Simulation summary

Task: estimate the LAK with a full core hole on r2SCAN geometries result for an O atom (neighbours Zn at 1.98 Å (which has 5 O), Zn at 2.02 Å (4 O), In at 2.11 Å (6 O), In at 2.40 Å (6 O)) in amorphous indium-zinc oxide (5:1 In:Zn) (no defects, quench #7, broadening = 1 eV, energy calibrated to expt. ZnO peak) (remark: such values missed their lab check; a learned potential made the glass).
Answer: onset of the O K-edge absorption (where the cross-section reaches 0.25 Mb) 531.53 eV, centroid of the O K-edge absorption (over 528 to 548 eV) 538.31 eV, peak energy of the O K-edge absorption (1st of 4 peaks) 534.5 eV, peak energy of the O K-edge absorption (2nd of 4 peaks) 536.4 eV, peak energy of the O K-edge absorption (3rd of 4 peaks) 539.5 eV and peak energy of the O K-edge absorption (4th of 4 peaks) 544.3 eV

Q: What does r2SCAN on r2SCAN+rVV10 geometries give for a surface Si atom (bonded to Cl and 2 Ge, and to F of the adsorbate; 1.2 Å below the adsorbate-free surface's top heavy atom) beside reacted F2 (split into 2 × F (on Si)) on Cl-terminated Si0.5Ge0.5(100)-(2×1) (one Cl per dimer atom) (adsorption density 0.82 nm⁻²) (remark: one random arrangement of the alloy; other products may be lower)?
A: The Bader charge of Si (ground state) is 1.78 e and the Bader charge of Si (with the core hole, counting its charge) is 1.22 e.